Calculated properties

HSE06//r²SCAN+rVV10 run on initially bare Si0.5Ge0.5(100), with buckled dimers (p(2×2)), after adsorbing 6.5 Br per nm², removal of one surface atom as GeBr(g), A = 1.23 nm² per surface cell (remark: not checked against measurements; an upper bound; one random arrangement of the alloy) finished: ΔE_rem (minimum over sites found, any ligands supplied by the surface) = 4.38 eV
r2SCAN run on Ge (Fd-3m), in tension along [100], other stresses relaxed finished: strain energy at 30% tensile strain = 491.8 meV/atom
DD-PBE0 on HSE06 geometries run on diamond cubic elemental silicon, Zn(Si)–Zn(Si) complex, charge +1, spin 1/2, about C2h symmetry, nucleus: Si with 3 Si at 2.33 to 2.36 Å and 1 Zn at 2.41 Å, 4.05 Å from the atom with the most spin, mean of 4 alike (remark: probably depends on the cell's size; sensitive to the k-mesh) finished: Voronoi spin population of the atom = 0.030 electrons
r2SCAN run on low-density non-crystalline InGaZnO4 (mass density 5.24 g/cm³), O atom (bonded to 1 In and 2 Ga; 3.21 Å from the defect) at interstitial H (charge -1; as H on metal; nearest metals Zn at 1.7 Å, Zn at 1.8 Å, Zn at 2.9 Å, In at 3.0 Å and Ga at 3.6 Å) (remark: not checked against measurements; a learned potential made the glass; usually not the lowest form at this charge; includes a lasting rearrangement of the glass; without the cell's charged background, about 0.2 eV higher per unit of positive charge; with the core hole its sign may differ) finished: O 1s binding energy shift without final-state effects, relative to the O average in the defect-free film = 0.59 eV, O 1s binding energy shift without final-state effects, relative to the same atom in the absence of the defect = 0.06 eV
ωB97M-V//ωB97X-D3(BJ) run on dissociative electron attachment to gas-phase BF2Cl yielding BFCl⁻ + F (remark: not checked against measurements) finished: Eth (thermochemical, 0 K) = 5.81 eV
HSE06 on r²SCAN+rVV10 geometries run on polar orthorhombic (space group No. 29) ZrO2 co-substituted with Y (6.25% of cation sites) and Si (3.12% of cation sites) plus compensating O-site vacancies (1.56% of O sites), σ = 0, Zr29Y2SiO63 SQS (one configuration), homogeneous P reversal through P4_2/nmc finished: calculated band gap Eg (at the transition state) = 5.10 eV
optB88-vdW//rev-vdW-DF2 run on dissociation step *CNC(CH2)NC → *CNCNC + *CH2 on the (111) facet of Ni (remark: not checked against measurements) finished: reaction energy at infinite separation of the adsorbed species = 1.65 eV
optB88-vdW//rev-vdW-DF2 run on the reaction SiH2* → SiH* + H* on Sc/Si-terminated ScSi(010) (axes c < a < b) (remark: not checked against measurements; the program warned about an electronic state) finished: reaction energy at infinite separation of the adsorbed species = -0.50 eV
r²SCAN+rVV10 run on polar Pca2₁ HfO2 containing Sr on 3.12% of cation sites together with compensating O-site vacancies on 1.56% of O sites, uniform cation-plane-crossing switching path through Pbcm (oxygen crosses), (111) film, ε_biax = +1%, one quasirandom Hf31SrO63 cell (remark: this method missed its lab check; real films switch at far lower fields) finished: homogeneous-switching coercive field from the path's steepest slope, forward = 19.9 MV/cm, intrinsic Ec from the steepest slope of the path (backward) = 18.0 MV/cm
transition-state theory on ωB97M-V//r²SCAN+rVV10 run on amorphous Si3N4 with 4.3 NH2 and 4.3 NH per nm², bis(ethylcyclopentadienyl)ruthenium adsorbed on a full inhibitor layer of butyltrihydroxysilane (bound by Si(nBu)(OH)3 + NH2* → SiC4H11O3* + NH3; 3.4 per nm²), less one molecule per cell,, 1.16 nm² cell, gas at 10 Pa (remark: not checked against measurements; one patch of a glass that a learned potential made; the reference layer relaxed to a lower form; the slab has a lower form; with estimated vibrations) finished: log10(equilibrium coverage) of the molecularly adsorbed species at 250 °C, as a fraction of sites and with reactions neglected = -1.6
PBEsol run on C54 titanium disilicide, Mo(Ti) defect (remark: not checked against measurements) finished: Ω_rel = -2.6 Å3, formation energy sensitivity to equibiaxial tensile strain in the (001) plane, ∂E_form/∂ε = 40 meV/%, strain derivative of the defect formation energy under uniaxial tension along [100] = 17 meV/%
rev-vdW-DF2 run on Si-terminated Mo3Si(110) with an adlayer of (CH3)3CN, lateral cell area: 2.03 nm² (remark: a forced packing, past saturation; lies above a mixture of thinner and denser layers in rev-vdW-DF2) finished: work function for an areal density of 4.4 adsorbates per nm² = 3.38 eV, average Bader charge per adsorbate at a coverage of 4.4 nm⁻² = -1.18 e
binary-encounter-Bethe (BEB) theory on Hartree-Fock orbitals with an ωB97M-V threshold run on gaseous MgH(iPr), name: hydrido(isopropyl)magnesium (remark: not checked against measurements) finished: total electron ionization (EI) cross-section maximum = 12.1 Å², electron impact energy at maximum σ_ion = 64 eV
r²SCAN+rVV10 run on NiSi(010) (bare, space group Pnma, shortest axis b), reaction Ru(tmm)(CO)3 → Ru(tmm)(CO)2* + CO* (Ru(tmm)(CO)3 = tricarbonyl(trimethylenemethane)ruthenium) at a full inhibitor layer of (dimethylamino)trimethylsilane (bound by SiMe3(NMe2) → SiC5H14N* + ½ H2; 0.9 per nm²), slab cell with a surface area of 1.13 nm² (remark: the slab has a lower form) finished: Bader charge of the reacting Si atom at the transition state = 1.07 e, Bader charge of the reacting Ru atom at the transition state = 0.52 e, Bader charge of the reacting C atom at the transition state = 0.13 e
LAK + Boltzmann transport with a constant mean free path run on L12 TaIr3, geometry optimized at the r²SCAN level (remark: not checked against measurements) finished: transverse orbital magnetoresistance Δρ/ρ at Bλ = 100 T nm (averaged over three axes) = 0.28 %, transverse orbital magnetoresistance Δρ/ρ at Bλ = 1000 T nm (averaged over three axes) = 22 %, longitudinal orbital magnetoresistance Δρ/ρ at Bℓ = 100 T nm, averaged over three axes = 0.029 %, longitudinal orbital magnetoresistance Δρ/ρ at Bℓ = 1000 T nm, averaged over three axes = 0.68 %
optB88-vdW//r²SCAN+rVV10 run on hydroxylated monoclinic ZrO2(-111), with 4.5 bridging OH per nm², reaction Ru(tmm)(CO)3 → RuC7H6O3* (in which its C bonds to the surface's O; Ru(tmm)(CO)3 = tricarbonyl(trimethylenemethane)ruthenium), 1.33 nm² cell (remark: r2SCAN+rVV10 missed its lab check on barriers) finished: activation barrier from the adsorbed state = 0.80 eV, energy of the transition state with respect to the separated reactants = -0.01 eV
HSE06-D3//r²SCAN+rVV10 run on HCOOH adsorbed on amorphous Al2O3 (F: 7.2 nm⁻²), undissociated, 0.90 molecules/nm² (remark: not checked against measurements; one small patch, and a learned potential made the glass; the surface is metastable, as it has a lower form) finished: Ead (negative values indicate attraction to the surface) = -1.66 eV
LAK on r²SCAN geometries run on 4H-SiC (P63mc) with Te on 6.25% of the C sites (3.0×10²¹ cm⁻³), periodic array of neutral dopants, site beside 4 Si (hexagonal), at the undoped r2SCAN lattice, site symmetry 3m, no spin-orbit coupling (remark: not checked against measurements; another form is close in energy, and other methods may prefer it; the valence band edge is ill-defined) finished: calculated mean energy of the lowest impurity band in the gap (above the valence band edge) = 0.37 eV, calculated bottom of the lowest impurity band in the gap (above the valence band edge) = -0.59 eV, calculated top of the lowest impurity band in the gap (above the valence band edge) = 1.16 eV, filling of the lowest impurity band in the gap = 100 %, share on Te of the lowest impurity band in the gap = 38 %, share on Te's neighbors of the lowest impurity band in the gap = 18 %
B2GP-PLYP-D3(BJ)//ωB97X-D3(BJ) run on gas-phase dissociation TeH(tBu) → TeH + tBu (remark: not checked against measurements) finished: bond dissociation energy D_0 = 1.99 eV
a collision-limit estimate on CCSD(T)//PBE0-D3(BJ) with Lindemann falloff run on gas-phase reaction Ru(CH2CHCHCH2)(PhEt) → Ru(CH2CHCHCH2) + PhEt, PhEt: ethylbenzene (remark: not checked against measurements) finished: log10 of the upper-bound first-order rate constant (s⁻¹) at 300 °C under 100 Pa of N2 = -10.8
transition-state theory on HSE06-D3(BJ)//r²SCAN+rVV10 run on amorphous SiO2 with 4.1 OH/nm², reaction O-H* + O-SiH2(NEt2)* → (O)2SiH2* + HNEt2 (later ligand exchange; following O-H* + SiH2(NEt2)2 → O-SiH2(NEt2)* + HNEt2; the grafted Si is bonded to one O of the surface), lateral cell area of 1.45 nm² (remark: r2SCAN+rVV10 missed its lab check on barriers; may be largely strain; one patch of a glass that a learned potential made) finished: log10[k(100 °C)/s⁻¹] = 3.9, log10[k(200 °C)/s⁻¹] = 5.7, log10[k(300 °C)/s⁻¹] = 6.9, log10[k(400 °C)/s⁻¹] = 7.7
TASK on r²SCAN geometries run on P42/mnm phase of SnO2 containing 1.7×10²¹ arsenic atoms per cm³ in place of 6.25% of its tin atoms, periodic neutral impurities, r2SCAN lattice of the undoped host, spin-orbit coupling neglected (remark: the same calculation in HSE06 missed its lab check; the Fermi level is uncertain) finished: Fermi energy referenced to the VBM = 3.298 eV, upward shift of the absorption onset energy = 0.882 eV
r²SCAN+rVV10 run on stepped 4H-SiC(0001) surface with bilayer steps, H-terminated except at the reaction site, reaction Cl* → Cl(g) (desorption of a radical) at a surface C atom at a step's edge, H bonded to a neighbouring C, A = 2.62 nm² per cell (remark: not checked against measurements) finished: ΔE_des = 3.15 eV
r²SCAN with half a core hole run on In2O3 in the amorphous state, O atom (neighbours In at 2.07 Å (which has 6 O), In at 2.10 Å (6 O), In at 2.17 Å (6 O)), melt-quench model no. 4, without defects, 1 eV smearing, energy calibration from the experimental ZnO peak position (remark: not checked against measurements; a learned potential made the glass) finished: maximum cross-section σ_max of the 1st of 3 O K-edge absorption peaks = 0.84 Mb, O K-edge absorption cross section at the 2nd of 3 peaks = 1.04 Mb, O K-edge XANES peak cross-section (peak 3 of 3) = 0.36 Mb
r2SCAN run on Cu (Fm-3m), C-S pair (interstitial C and S on Cu's site), 108-site supercell, 1.75 Å apart, sharing no host neighbours, C beside 4 Cu finished: relaxation volume change ΔV_rel on pairing = -1.5 Å3, maximum displacement d_max of the host atoms = 0.13 Å, partial charge on carbon from Bader analysis = -0.77 e, minimum C-Cu distance = 1.98 Å, partial charge on sulfur from Bader analysis = -0.42 e, minimum S-Cu distance = 2.24 Å
PBE0-D3(BJ)/SMD//B3LYP-D4 with no outer waters run on aqueous half-reaction [CrO2F4]²⁻ + 3 H⁺ + 3 e⁻ ⇌ [CrF4(OH)(H2O)]²⁻ (remark: the same calculation in ωB97M-V/SMD missed its lab check; the method's mean absolute error on like measurements is 0.38 V) finished: standard redox potential (vs. SHE) = 1.75 V
transition-state theory on PBE0-D3(BJ) with Lindemann falloff run on gas-phase reaction AlH2(EtCp) → AlH + cyclo[C(CH2CH3)CHCH2CHCH] (remark: the same calculation in ωB97M-V missed its lab check on main-group rates; the saddle lies below the separated products; a bond opens before this saddle, over an unknown barrier) finished: log10 of the upper-bound first-order rate constant (s⁻¹) at 300 °C under 100 Pa of N2 = -4.6
r²SCAN+rVV10//rev-vdW-DF2 run on CH4* decomposition into CH3* and H* on rhodium (111) precovered with 7.9 CH3 nm⁻², lateral cell area: 1.01 nm² (remark: the same calculation in rev-vdW-DF2 missed its lab check on clean surfaces' barriers; the layer rearranges into a higher form than its reference, and a lower one may exist; the barrier may be too high, as the path starts above the reactants' lowest state; the search may have missed a lower arrangement of the layer; the slab's lower magnetic state isn't used) finished: activation energy of the reverse reaction from the separately adsorbed products = 0.37 eV
r2SCAN run on zinc telluride (F-43m), (111) intrinsic stacking fault, 2% biaxial compressive strain in the plane finished: excess volume per unit fault area, ΔV/A = 0.024 Å, change in electron potential energy across the fault in the direction of the cation face = -0.025 eV
r2SCAN run on tetragonal (P42/nmc) ZrO2 with La on 12.5% of the cation sites and compensating vacancies on 3.12% of the O sites, clamped to the polar phase's (001) plane at -2% biaxial strain, in its own lowest orientation, one quasi-random Zr28La4O62 cell (remark: not checked against measurements; the tetragonal cell is distorted, and is tetragonal only on average) finished: mean electronic dielectric constant = 4.96
optB88-vdW//rev-vdW-DF2 run on PF3 adsorbed on Mo(110) already carrying 3.4 I adatoms per square nanometre, lateral cell area: 1.75 nm² (remark: the same calculation in rev-vdW-DF2 missed its lab check on clean surfaces; the clean surface's cell may differ in width) finished: change in E_ads with respect to the pristine surface (positive = less strongly bound) = -0.11 eV
ωB97X-D3(BJ) run on gaseous Al(vinyl)Cl, name: chloro(vinyl)aluminium finished: Al Hirshfeld charge = 0.40 e, net charge on the vinyl ligand from Hirshfeld population analysis = -0.17 e, Cl Hirshfeld charge = -0.23 e, Hirshfeld spin population ρ_spin(Al) = 0.79, Hirshfeld spin population of the vinyl group = 0.13, Hirshfeld spin population ρ_spin(Cl) = 0.08